According to MS0, BaTaRuAs2 (space group I-4m2) has a density of states within about 0.4 eV of the Fermi energy of 0.470 states/eV per atom.